| compound | case | theory | remark | result |
|---|---|---|---|---|
| reaction IrCp(CO)2* → IrCp(CO)* + CO* on Ir(211) precovered with 7.7 CO per nm² | surface cell area 1.82 nm² | r²SCAN+rVV10//rev-vdW-DF2 | the same calculation in rev-vdW-DF2 missed its lab check on clean surfaces' barriers; an adsorbate's ring lies on the surface, and has nearly left its metal; an adsorbed state may be short-lived | activation barrier from the adsorbed reactant 0.06 eV |
| reaction Me-amd* → CH3NC(CH3)NCH2* + H* on Ru(10-15) precovered with 23.6 B per nm² | 1.35 nm² cell, Me-amd: N,N'-dimethylacetamidinate | RPBE//rev-vdW-DF2 | the surface itself rearranges; the layer rearranges into a higher form than its reference, and a lower one may exist; the barrier may be far too high, as the path may not begin at the reactant's lowest pose; the search may have missed a lower arrangement of the layer; the barrier may be too low, as DFT didn't follow the whole path | activation barrier from the adsorbed reactant 1.57 eV |
| the reaction CH3CH2I* → C2H5* + I* on Mo(110) precovered with 1.1 PhMe per nm² | 1.75 nm² cell | rev-vdW-DF2 | this method missed its lab check on clean surfaces' barriers; further bonds break past the saddle | activation barrier from the adsorbed reactant 0.12 eV; reverse activation barrier from the separately adsorbed products 2.23 eV |
| the reaction Rh(CH2CHCH2)3* → Rh(CH2CHCH2)2(CH2CHCH)* + H* on Rh(111) precovered with 1.9 CH2CHCH2 per nm² | 1.57 nm² cell | r²SCAN+rVV10//rev-vdW-DF2 | the same calculation in rev-vdW-DF2 missed its lab check on clean surfaces' barriers; the barrier may be far too high, as the path may not begin at the reactant's lowest pose; the slab's lower magnetic state isn't used | activation barrier from the adsorbed reactant 1.11 eV |